DFT results

compound	space group	system	method	result
tetradymite (Bi2Te2S)	-	under +3.38% shear between [1-100] and [0001]	DFT (LDA)	total energy per atom referenced to zero strain 2.744 meV atom⁻¹; τ_shear 0.800 GPa
Cd2 Hg2 S3 Se1	Amm2	-	DFT (r2SCAN)	lowest ω_opt(Γ) (< 0 if imaginary) 20.58 1/cm; average lattice thermal conductivity at room temperature 1.264 W m-1 K-1; isotopically pure lattice thermal conductivity κ_pure at room temperature, averaged over x, y and z 1.274 W m-1 K-1